DFT results

self-consistent HSE06 on r2SCAN+rVV10 geometries run on wurtzite AlN(0001) capacitor with Zr(0001) electrodes under short-circuit boundary conditions, 8 cation planes thick, hcp Zr strained to fit the film, single domain (remark: not checked against measurements; an electrode reconstructed; an interface reacted; a hybrid is unreliable in the metal) finished: out-of-plane electric field in the film (negative when opposite to the polarization) = 3.3 MV/cm
r2SCAN+rVV10 run on wurtzite Ga0.67Sc0.33N(0001) capacitor with N-terminated WN(0001) electrodes under short-circuit boundary conditions, 8 cation monolayers, alloy ordered with zigzag chains of the minor cation, misfit taken up by straining the NiAs-type WN, atomically abrupt interfaces, no domain walls (remark: not checked against measurements; an electrode reconstructed) finished: out-of-plane electric field in the film (negative when opposite to the polarization) = -2.6 MV/cm
PBEsol on r2SCAN+rVV10 geometries run on a shorted capacitor of tetragonal (P4mm) PbTiO3 (001) between Ag(001) electrodes, 17 cation planes thick, ending in TiO2, fcc Ag strained to fit the film, abrupt single-domain model (remark: not checked against measurements; the electrode is strained by up to 5.0%; carriers spilled into the film in r2SCAN+rVV10, so barriers and fields reflect a pinned band edge, not the interface) finished: out-of-plane electric field in the film (negative when opposite to the polarization) = -3.4 MV/cm
LDA on r2SCAN+rVV10 geometries run on short-circuited Al(001)/wurtzite AlN(0001)/Al(001) capacitor, 8 cation planes in the film, lattice mismatch taken up by straining the fcc aluminum, sharp-interface monodomain model (remark: not checked against measurements; an electrode reconstructed) finished: out-of-plane electric field in the film (negative when opposite to the polarization) = 0.0 MV/cm
RPBE on r2SCAN+rVV10 geometries run on a shorted capacitor of tetragonal (P4mm) PbTiO3 (001) between Pt(001) electrodes, 17 cation planes thick, ending in TiO2, fcc Pt strained to fit the film, abrupt single-domain model, with Zr in place of all the outermost cations at its top interface, polarized away from the top interface (remark: not checked against measurements) finished: out-of-plane electric field in the film (negative when opposite to the polarization) = -0.1 MV/cm
RPBE on r2SCAN+rVV10 geometries run on a shorted capacitor of tetragonal (P4mm) KNbO3 (001) between Co-ended CoAl(001) electrodes, 17 cation planes thick, ending in KO, CsCl-type CoAl strained to fit the film, abrupt single-domain model (remark: not checked against measurements; sensitive to spin; carriers spilled into the film in r2SCAN+rVV10, so barriers and fields reflect a pinned band edge, not the interface) finished: out-of-plane electric field in the film (negative when opposite to the polarization) = -2.1 MV/cm
RPBE on r2SCAN+rVV10 geometries run on metal–ferroelectric–metal stack (P4mm KNbO3 (001) film, RuAl (001) electrodes with Ru termination, short-circuited), NbO2-terminated film of 17 cation planes, RuAl electrodes (CsCl structure) coherently strained to the film, sharp interfaces, monodomain (remark: not checked against measurements; the electrode is strained by up to 5.8%; sensitive to the k-mesh; carriers spilled into the film in r2SCAN+rVV10, so barriers and fields reflect a pinned band edge, not the interface) finished: out-of-plane electric field in the film (negative when opposite to the polarization) = -2.4 MV/cm
LDA on r2SCAN+rVV10 geometries run on a shorted capacitor of wurtzite AlN (0001) between Ru(0001) electrodes, 6 cation planes thick, hcp Ru strained to fit the film, abrupt single-domain model (remark: not checked against measurements; the film is so thin that its interfaces distort its middle; sensitive to the k-mesh) finished: out-of-plane electric field in the film (negative when opposite to the polarization) = 1.3 MV/cm
RPBE on r2SCAN+rVV10 geometries run on short-circuited HfN(111)/AlN(0001)/HfN(111) capacitor with a wurtzite film and Hf-terminated electrodes, sharp-interface monodomain model, 8 cation planes, HfN (NaCl prototype, Fm-3m) strained to the film's in-plane cell (remark: not checked against measurements) finished: out-of-plane electric field in the film (negative when opposite to the polarization) = 8.9 MV/cm
LDA on r2SCAN+rVV10 geometries run on PbTiO3(001) thin-film capacitor (polar tetragonal P4mm phase) with VN(001) electrodes at zero bias (short circuit), 17 cation planes thick, ending in TiO2, rock-salt VN strained to fit the film, abrupt single-domain model (remark: not checked against measurements; the electrode is strained by up to 5.3%; sensitive to the k-mesh; carriers spilled into the film in r2SCAN+rVV10, so barriers and fields reflect a pinned band edge, not the interface) finished: out-of-plane electric field in the film (negative when opposite to the polarization) = -1.5 MV/cm
r2SCAN+rVV10 run on a shorted capacitor of tetragonal (P4mm) PbTiO3 (001) between V(001) electrodes, 16 cation planes thick, ending in TiO2 below and PbO above, bcc V strained to fit the film, abrupt single-domain model, polarized toward the top interface (remark: not checked against measurements; the electrode is strained by up to 7.9%; carriers spilled into the film in r2SCAN+rVV10, so barriers and fields reflect a pinned band edge, not the interface) finished: out-of-plane electric field in the film (negative when opposite to the polarization) = 0.3 MV/cm
LDA on r2SCAN+rVV10 geometries run on a shorted capacitor of wurtzite GaN (0001) between Re(0001) electrodes, 8 cation planes thick, hcp Re strained to fit the film, abrupt single-domain model (remark: not checked against measurements; a band edge may be pinned at the Fermi level) finished: out-of-plane electric field in the film (negative when opposite to the polarization) = 4.8 MV/cm
RPBE on r2SCAN+rVV10 geometries run on shorted Hf0.5Zr0.5O2-based FeCAP (Pca21 phase, (001) orientation) with CoSi2(001) electrodes terminated by silicon, 10 cation layers thick, ordered alloy, fluorite-type CoSi2 strained to match the film, abrupt interfaces, single domain, polarization referenced to cubic fluorite (remark: not checked against measurements; the electrode is strained by up to 5.1%) finished: out-of-plane electric field in the film (negative when opposite to the polarization) = -0.2 MV/cm
TASK on r2SCAN+rVV10 geometries run on P4mm PbTiO3(001) slab between two SrO-terminated SrRuO3(001) electrodes held at the same potential, 17 cation planes thick, ending in TiO2, cubic perovskite SrRuO3 strained to fit the film, abrupt single-domain model, with Al in place of all the outermost cations at its top interface, polarized toward the top interface (remark: not checked against measurements; carriers spilled into the film in r2SCAN+rVV10, so barriers and fields reflect a pinned band edge, not the interface) finished: out-of-plane electric field in the film (negative when opposite to the polarization) = -3.5 MV/cm
LDA on r2SCAN+rVV10 geometries run on Pca21 ZrO2(001) capacitor with VO2-terminated SrVO3(001) electrodes under short-circuit boundary conditions, 8 cation planes thick, cubic perovskite SrVO3 strained to fit the film, abrupt single-domain model, polarization counted from cubic fluorite (remark: not checked against measurements; the electrode is strained by up to 6.3%; an electrode reconstructed; sensitive to spin) finished: out-of-plane electric field in the film (negative when opposite to the polarization) = 6.1 MV/cm
RPBE on r2SCAN+rVV10 geometries run on a shorted capacitor of wurtzite GaN (0001) between Ir(111) electrodes, 8 cation planes thick, fcc Ir strained to fit the film, abrupt single-domain model (remark: not checked against measurements) finished: out-of-plane electric field in the film (negative when opposite to the polarization) = 3.0 MV/cm
TASK on r2SCAN+rVV10 geometries run on MFM capacitor at V = 0 (film: Pca21 HfO2 (111), both electrodes: WN (0001) with W termination), 6 cation layers, mismatch taken up by straining the NiAs-type WN, abrupt interfaces, no domain walls, P = 0 taken at cubic fluorite (remark: not checked against measurements; the electrode is strained by up to 5.0%) finished: out-of-plane electric field in the film (negative when opposite to the polarization) = 5.2 MV/cm
RPBE on r2SCAN+rVV10 geometries run on MFM capacitor at V = 0 (film: Pca21 Hf0.5Zr0.5O2 (001), both electrodes: TaC (111) with Ta termination), NaCl-type TaC strained onto a cation-ordered film of 8 cation planes, sharp-interface monodomain model, polarization relative to the cubic CaF₂-type structure (remark: not checked against measurements) finished: out-of-plane electric field in the film (negative when opposite to the polarization) = 3.2 MV/cm
RPBE on r2SCAN+rVV10 geometries run on metal–ferroelectric–metal stack (P4mm BaTiO3 (001) film, RuAl (001) electrodes with Ru termination, short-circuited), TiO2-terminated film of 17 cation planes, RuAl electrodes (CsCl structure) coherently strained to the film, sharp interfaces, monodomain (remark: not checked against measurements; the electrode is strained by up to 5.9%; carriers spilled into the film in r2SCAN+rVV10, so barriers and fields reflect a pinned band edge, not the interface) finished: out-of-plane electric field in the film (negative when opposite to the polarization) = -2.0 MV/cm
PBEsol in Quantum ESPRESSO on r2SCAN+rVV10 geometries run on short-circuited Au(111)/wurtzite ZnO(0001)/Au(111) capacitor, 8 cation planes in the film, lattice mismatch taken up by straining the fcc gold, sharp-interface monodomain model (remark: not checked against measurements; an electrode reconstructed; carriers spilled into the film in r2SCAN+rVV10, so barriers and fields reflect a pinned band edge, not the interface) finished: out-of-plane electric field in the film (negative when opposite to the polarization) = -2.5 MV/cm
r2SCAN+rVV10 run on short-circuited Pt(111)/wurtzite AlN(0001)/Pt(111) capacitor, 10 cation planes in the film, lattice mismatch taken up by straining the fcc platinum, sharp-interface monodomain model (remark: not checked against measurements; an electrode reconstructed) finished: out-of-plane electric field in the film (negative when opposite to the polarization) = 0.2 MV/cm
self-consistent HSE06 on r2SCAN+rVV10 geometries run on wurtzite AlN(0001) capacitor with Ti-terminated TiB2(0001) electrodes under short-circuit boundary conditions, 8 cation layers, AlB2-type TiB2 pseudomorphic to the film, single ferroelectric domain, abrupt junctions (remark: not checked against measurements; a hybrid is unreliable in the metal) finished: out-of-plane electric field in the film (negative when opposite to the polarization) = 11.3 MV/cm
RPBE on r2SCAN+rVV10 geometries run on short-circuited IrAl(001)/Al0.67Sc0.33N(0001)/IrAl(001) capacitor with a wurtzite film and Al-terminated electrodes, 8 cation monolayers, alloy ordered with zigzag chains of the minor cation, misfit taken up by straining the CsCl-type IrAl, atomically abrupt interfaces, no domain walls (remark: not checked against measurements; the electrode is strained by up to 5.7%; a band edge may be pinned at the Fermi level) finished: out-of-plane electric field in the film (negative when opposite to the polarization) = 6.5 MV/cm
LDA on r2SCAN+rVV10 geometries run on short-circuited Mo(110)/Hf0.5Zr0.5O2(001)/Mo(110) capacitor with a polar Pca2_1 film, 8 cation planes thick, ordered alloy, bcc Mo strained to fit the film, abrupt single-domain model, polarization counted from cubic fluorite, with 1/2 O added and 1/2 H added for each outermost cation at its top interface, polarized toward the top interface (remark: not checked against measurements) finished: out-of-plane electric field in the film (negative when opposite to the polarization) = -0.5 MV/cm